{"formula": "amorphous In-Ga-Zn oxide (In:Ga:Zn = 5:1:3)", "case": "O atom (bonded to 3 In and 1 Zn; 3.62 Å from the defect) at interstitial H (charge -1; as H on metal; nearest metals In at 1.8 Å, In at 2.1 Å, Zn at 2.3 Å, In at 3.2 Å and In at 3.3 Å)", "xc": "LAK on r2SCAN geometries", "remark": "such values missed their lab check; a learned potential made the glass; usually not the lowest form at this charge; includes a lasting rearrangement of the glass; the sign means little, as η is near 1", "quadrupole coupling C_Q of ¹⁷O [MHz]": -2.05}
{"formula": "amorphous oxide of Ga and Zn in the atomic ratio 1:1", "case": "O atom (bonded to 2 Ga and 1 Zn; 1.71 Å from the defect) at interstitial H (charge +1; as a hydroxyl; nearest metals Ga at 2.2 Å, Zn at 2.4 Å, Zn at 2.5 Å, Zn at 2.6 Å and Ga at 2.7 Å)", "xc": "HSE06 on r2SCAN geometries", "remark": "such values missed their lab check; a learned potential made the glass", "quadrupole coupling C_Q of ¹⁷O [MHz]": 4.39}
{"formula": "amorphous indium gallium zinc oxide with an atomic ratio of In:Ga:Zn = 1:1:2", "case": "O atom (bonded to 2 In and 2 Zn at 2.03 to 2.12 Å), pristine, quenched model 6", "xc": "LAK on r2SCAN geometries", "remark": "such values missed their lab check; a learned potential made the glass", "quadrupole coupling C_Q of ¹⁷O [MHz]": -2.95}
{"formula": "InGaZnO₄ in the amorphous state", "case": "O atom (bonded to 1 In and 2 Ga at 1.81 to 2.25 Å), pristine, quenched model 5", "xc": "DFT-r2SCAN", "remark": "such values missed their lab check; a learned potential made the glass", "quadrupole coupling C_Q of ¹⁷O [MHz]": 5.58, "field-gradient asymmetry η": 0.62}
{"formula": "amorphous indium gallium zinc oxide with an atomic ratio of In:Ga:Zn = 2:2:1", "case": "O atom (of a hydroxyl; neighbours Zn at 2.01 Å (which has 4 O), In at 2.25 Å (5 O), In at 2.27 Å (6 O); H at 0.989 Å; 0.99 Å from the defect) at interstitial H (charge -1; as a hydroxyl; nearest metals Zn at 2.6 Å, In at 2.7 Å, In at 2.8 Å, In at 3.0 Å and Ga at 3.2 Å)", "xc": "LAK on r2SCAN geometries", "remark": "such values missed their lab check; a learned potential made the glass; metals trap two of the electrons, and in HSE06 such forms are almost never as stable as charge +1; includes a lasting rearrangement of the glass", "quadrupole coupling C_Q of ¹⁷O [MHz]": -4.99, "field-gradient asymmetry η": 0.33}
{"formula": "amorphous indium gallium zinc oxide with an atomic ratio of In:Ga:Zn = 4:1:1", "case": "O atom (bonded to 1 In, 1 Ga and 2 Zn; 2.77 Å from the defect) at an O vacancy holding one H (charge -1; as H on metal; the missing O was bonded to 3 In and 1 Zn; nearest metals Ga at 1.7 Å, In at 1.7 Å, In at 2.5 Å, In at 2.9 Å and Zn at 3.2 Å)", "xc": "HSE06 on r2SCAN geometries", "remark": "such values missed their lab check; a learned potential made the glass; metals trap two of the electrons, and in HSE06 such forms are almost never as stable as charge +1", "quadrupole coupling C_Q of ¹⁷O [MHz]": -2.38}
{"formula": "amorphous indium gallium zinc oxide with an atomic ratio of In:Ga:Zn = 2:1:2", "case": "O atom (bonded to 3 In and 1 Ga; 2.97 Å from the defect) at interstitial H (charge -1; as a hydroxyl; nearest metals Zn at 2.4 Å, In at 2.5 Å, Zn at 2.7 Å, Zn at 2.7 Å and In at 2.9 Å)", "xc": "DFT-r2SCAN", "remark": "such values missed their lab check; a learned potential made the glass; metals trap two of the electrons, and in HSE06 such forms are almost never as stable as charge +1; includes a lasting rearrangement of the glass", "quadrupole coupling C_Q of ¹⁷O [MHz]": 3.36, "field-gradient asymmetry η": 0.43}
{"formula": "amorphous indium gallium zinc oxide with an atomic ratio of In:Ga:Zn = 1:3:2", "case": "O atom (bonded to 2 Ga and 1 Zn; 3.53 Å from the defect) at interstitial H (charge +1; as a hydroxyl; nearest metals Ga at 2.4 Å, Zn at 2.5 Å, Ga at 2.9 Å, In at 3.0 Å and In at 3.0 Å)", "xc": "HSE06 on r2SCAN geometries", "remark": "such values missed their lab check; a learned potential made the glass", "quadrupole coupling C_Q of ¹⁷O [MHz]": 6.17}
{"formula": "amorphous indium gallium zinc oxide with an atomic ratio of In:Ga:Zn = 4:2:3", "case": "O atom (bonded to 1 In, 1 Ga and 2 Zn at 1.88 to 2.41 Å), pristine, quenched model 2", "xc": "HSE06 on r2SCAN geometries", "remark": "such values missed their lab check; a learned potential made the glass", "quadrupole coupling C_Q of ¹⁷O [MHz]": 2.64}
{"formula": "amorphous In-Ga-Zn oxide (In:Ga:Zn = 3:2:1)", "case": "O atom (bonded to 1 In, 1 Ga and 1 Zn; 2.85 Å from the defect) at interstitial H (charge -1; as a hydroxyl; nearest metals Zn at 2.3 Å, In at 2.5 Å, Ga at 2.6 Å, In at 2.8 Å and In at 3.4 Å)", "xc": "LAK on r2SCAN geometries", "remark": "such values missed their lab check; a learned potential made the glass; it may ionize in a larger cell; metals trap two of the electrons, and in HSE06 such forms are almost never as stable as charge +1", "quadrupole coupling C_Q of ¹⁷O [MHz]": 3.88}
{"formula": "amorphous oxide of In and Ga in the atomic ratio 1:2", "case": "O atom (bonded to 2 In and 1 Ga at 1.86 to 2.21 Å), pristine, quenched model 2", "xc": "LAK on r2SCAN geometries", "remark": "such values missed their lab check; a learned potential made the glass; the sign means little, as η is near 1", "quadrupole coupling C_Q of ¹⁷O [MHz]": 5.48}
{"formula": "amorphous Ga2O3", "case": "O atom (bonded to 3 Ga; 2.83 Å from the defect) (the higher in coupling of 2 such) at an O vacancy holding one H (charge +1; as H on metal; the missing O was bonded to 3 Ga; nearest metals Ga at 1.8 Å, Ga at 2.0 Å, Ga at 2.9 Å, Ga at 3.0 Å and Ga at 3.4 Å)", "xc": "DFT-r2SCAN", "remark": "such values missed their lab check; a learned potential made the glass", "quadrupole coupling C_Q of ¹⁷O [MHz]": 5.22, "field-gradient asymmetry η": 0.80}
{"formula": "amorphous oxide of In and Ga in the atomic ratio 1:1", "case": "O atom (bonded to 1 In and 2 Ga at 1.84 to 2.11 Å), pristine, quenched model 4", "xc": "HSE06 on r2SCAN geometries", "remark": "such values missed their lab check; a learned potential made the glass", "quadrupole coupling C_Q of ¹⁷O [MHz]": 6.95}
{"formula": "amorphous indium gallium zinc oxide with an atomic ratio of In:Ga:Zn = 1:2:1", "case": "O atom (bonded to 2 In and 2 Ga at 1.98 to 2.26 Å), pristine, quenched model 1", "xc": "HSE06 on r2SCAN geometries", "remark": "such values missed their lab check; a learned potential made the glass", "quadrupole coupling C_Q of ¹⁷O [MHz]": -2.64}
{"formula": "amorphous indium gallium zinc oxide with an atomic ratio of In:Ga:Zn = 2:1:3", "case": "O atom (bonded to 2 In and 2 Zn; 3.54 Å from the defect) at interstitial H (charge +1; as a hydroxyl; nearest metals Zn at 2.4 Å, Zn at 2.4 Å, In at 2.7 Å, In at 2.8 Å and In at 2.8 Å)", "xc": "HSE06 on r2SCAN geometries", "remark": "such values missed their lab check; a learned potential made the glass", "quadrupole coupling C_Q of ¹⁷O [MHz]": 2.78}
{"formula": "amorphous In-Zn oxide (In:Zn = 1:3)", "case": "O atom (bonded to 3 Zn; 2.97 Å from the defect) at an O vacancy holding one H (charge +1; as H on metal; the missing O was bonded to 4 Zn; nearest metals Zn at 1.7 Å, Zn at 2.0 Å, Zn at 2.4 Å, Zn at 2.6 Å and Zn at 3.4 Å)", "xc": "LAK on r2SCAN geometries", "remark": "such values missed their lab check; a learned potential made the glass; includes a lasting rearrangement of the glass", "quadrupole coupling C_Q of ¹⁷O [MHz]": -2.76}
{"formula": "amorphous indium gallium zinc oxide with an atomic ratio of In:Ga:Zn = 2:1:1", "case": "O atom (bonded to 2 In and 1 Ga; 2.98 Å from the defect) at an O vacancy holding one H (charge +1; as H on metal; the missing O was bonded to 2 In and 2 Zn; nearest metals Zn at 1.8 Å, Zn at 2.0 Å, In at 2.3 Å, In at 2.6 Å and Ga at 3.4 Å)", "xc": "HSE06 on r2SCAN geometries", "remark": "such values missed their lab check; a learned potential made the glass", "quadrupole coupling C_Q of ¹⁷O [MHz]": 5.06}
{"formula": "amorphous oxide of In and Zn in the atomic ratio 1:2", "case": "O atom (bonded to 3 In and 1 Zn at 2.13 to 2.21 Å), pristine, quenched model 1", "xc": "HSE06 on r2SCAN geometries", "remark": "such values missed their lab check; a learned potential made the glass", "quadrupole coupling C_Q of ¹⁷O [MHz]": 2.63}
{"formula": "amorphous indium gallium zinc oxide with an atomic ratio of In:Ga:Zn = 3:1:2", "case": "O atom (bonded to 2 In and 2 Zn at 1.98 to 2.27 Å), pristine, quenched model 1", "xc": "HSE06 on r2SCAN geometries", "remark": "such values missed their lab check; a learned potential made the glass", "quadrupole coupling C_Q of ¹⁷O [MHz]": 3.10}
{"formula": "amorphous indium gallium zinc oxide with an atomic ratio of In:Ga:Zn = 10:1:1", "case": "O atom (bonded to 4 In at 2.11 to 2.44 Å), pristine, quenched model 3", "xc": "r2SCAN with semicore states", "remark": "such values missed their lab check; a learned potential made the glass", "quadrupole coupling C_Q of ¹⁷O [MHz]": 2.21}
{"formula": "amorphous oxide of In and Zn in the atomic ratio 1:5", "case": "O atom (bonded to 1 In and 3 Zn; 3.43 Å from the defect) at interstitial H (charge +1; as a hydroxyl; nearest metals Zn at 2.5 Å, Zn at 2.5 Å, Zn at 2.5 Å, Zn at 2.6 Å and Zn at 2.7 Å)", "xc": "DFT-r2SCAN", "remark": "such values missed their lab check; a learned potential made the glass; the sign means little, as η is near 1", "quadrupole coupling C_Q of ¹⁷O [MHz]": 0.95, "field-gradient asymmetry η": 0.90}
{"formula": "amorphous oxide of In and Ga in the atomic ratio 3:1", "case": "O atom (bonded to 4 In at 2.13 to 2.53 Å), pristine, quenched model 1", "xc": "r2SCAN with semicore states", "remark": "such values missed their lab check; a learned potential made the glass", "quadrupole coupling C_Q of ¹⁷O [MHz]": 2.50}
{"formula": "amorphous oxide of In and Ga in the atomic ratio 2:1", "case": "O atom (bonded to 3 In at 2.02 to 2.14 Å), pristine, quenched model 1", "xc": "r2SCAN with semicore states", "remark": "such values missed their lab check; a learned potential made the glass", "quadrupole coupling C_Q of ¹⁷O [MHz]": 3.33}
{"formula": "amorphous indium gallium zinc oxide with an atomic ratio of In:Ga:Zn = 1:1:4", "case": "O atom (bonded to 4 Zn; 2.95 Å from the defect) at interstitial H (charge -1; as a hydroxyl; nearest metals Zn at 2.5 Å, Zn at 2.5 Å, Zn at 2.5 Å, Zn at 2.6 Å and Zn at 3.1 Å)", "xc": "LAK on r2SCAN geometries", "remark": "such values missed their lab check; a learned potential made the glass; metals trap two of the electrons, and in HSE06 such forms are almost never as stable as charge +1; the sign means little, as η is near 1", "quadrupole coupling C_Q of ¹⁷O [MHz]": 3.10}
{"formula": "amorphous oxide of In and Zn in the atomic ratio 5:1", "case": "O atom (bonded to 4 In and 1 Zn at 2.04 to 2.53 Å), pristine, quenched model 1", "xc": "LAK on r2SCAN geometries", "remark": "such values missed their lab check; a learned potential made the glass", "quadrupole coupling C_Q of ¹⁷O [MHz]": 1.40}
{"formula": "In₂O₃ in the amorphous state", "case": "O atom (bonded to 3 In; 2.93 Å from the defect) at an O vacancy holding one H (charge +1; as H on metal; the missing O was bonded to 3 In; nearest metals In at 2.2 Å, In at 2.2 Å, In at 2.3 Å, In at 3.8 Å and In at 3.8 Å)", "xc": "LAK on r2SCAN geometries", "remark": "such values missed their lab check; a learned potential made the glass", "quadrupole coupling C_Q of ¹⁷O [MHz]": 4.69}
{"formula": "amorphous oxide of Ga and Zn in the atomic ratio 2:1", "case": "O atom (bonded to 2 Ga and 1 Zn at 1.86 to 1.98 Å), pristine, quenched model 1", "xc": "r2SCAN with semicore states", "remark": "such values missed their lab check; a learned potential made the glass", "quadrupole coupling C_Q of ¹⁷O [MHz]": 3.69}
{"formula": "amorphous indium gallium zinc oxide with an atomic ratio of In:Ga:Zn = 2:3:1", "case": "O atom (bonded to 1 In and 1 Ga at 1.79 to 2.06 Å), pristine, quenched model 2", "xc": "DFT-r2SCAN", "remark": "such values missed their lab check; a learned potential made the glass; the sign means little, as η is near 1", "quadrupole coupling C_Q of ¹⁷O [MHz]": -5.71, "field-gradient asymmetry η": 0.92}
{"formula": "amorphous indium gallium zinc oxide with an atomic ratio of In:Ga:Zn = 1:3:6", "case": "O atom (bonded to 2 Ga and 1 Zn at 1.81 to 2.03 Å), pristine, quenched model 4", "xc": "LAK on r2SCAN geometries", "remark": "such values missed their lab check; a learned potential made the glass", "quadrupole coupling C_Q of ¹⁷O [MHz]": 5.43}
{"formula": "amorphous indium gallium zinc oxide with an atomic ratio of In:Ga:Zn = 1:4:1", "case": "O atom (bonded to 1 In, 2 Ga and 1 Zn; 3.05 Å from the defect) at interstitial H (charge -1; as H on metal; nearest metals In at 1.9 Å, In at 2.0 Å, Zn at 2.8 Å, In at 2.9 Å and Ga at 3.2 Å)", "xc": "LAK on r2SCAN geometries", "remark": "such values missed their lab check; a learned potential made the glass; usually not the lowest form at this charge", "quadrupole coupling C_Q of ¹⁷O [MHz]": 2.30}
{"formula": "amorphous oxide of Ga and Zn in the atomic ratio 5:1", "case": "O atom (bonded to 3 Ga; 2.45 Å from the defect) at an O vacancy holding two H (charge 0; as two H on metals; the missing O was bonded to 2 Ga and 2 Zn; nearest metals Zn at 1.8 Å, Ga at 2.0 Å, Ga at 2.1 Å, Zn at 2.3 Å and Ga at 3.3 Å)", "xc": "HSE06 on r2SCAN geometries", "remark": "such values missed their lab check; a learned potential made the glass; the sign means little, as η is near 1", "quadrupole coupling C_Q of ¹⁷O [MHz]": 6.46}
{"formula": "amorphous oxide of Ga and Zn in the atomic ratio 1:2", "case": "O atom (bonded to 2 Ga and 1 Zn; 3.85 Å from the defect) at an O vacancy (charge 0; the missing O was bonded to 1 Ga and 2 Zn; nearest metals Zn at 1.4 Å, Ga at 1.5 Å, Zn at 2.2 Å, Ga at 3.2 Å and Ga at 3.5 Å)", "xc": "DFT-r2SCAN", "remark": "such values missed their lab check; a learned potential made the glass", "quadrupole coupling C_Q of ¹⁷O [MHz]": 5.54, "field-gradient asymmetry η": 0.51}